First-principles data

* orthorhombic ordered MgGe0.5Si0.5N2 (space group Pmn2_1): r2SCAN nearest neighbours (Si–N) 1.74 Å, nearest neighbours (Ge–N) 1.84 Å, nearest neighbours (Mg–N) 2.03 Å